* Mg2HfGa (P4/mmm, tetragonal): DFT (r2SCAN) enthalpy of formation -0.18 eV/atom
* HfPd8 (I4/mmm), +3% uniaxial strain along [001]: hybrid DFT (HSE06) theoretical bandgap 0.00 eV
* ordered Ta0.5Nb0.5RuCu2 (Pmm2, orthorhombic), +2% uniaxial strain along [001]: DFT (PBEsol) volume per atom 13.5 Å³/atom
* delta-Al3Ni2: HSE12 theoretical bandgap 0.00 eV
* Al2GaSe3 (C2/m, monoclinic): HSE06+D3 theoretical minimum direct band gap 2.553 eV
* C4H3ClN2 (P21/c, monoclinic): HSE06+D3(BJ) theoretical bandgap 4.43 eV
* BaPdC2O6 (R-3m, rhombohedral): DFT (r2SCAN) volume per atom 12.9 Å³/atom
* Ti5Mg2 (C2/m, monoclinic): DFT (r2SCAN) volume per atom 18.1 Å³/atom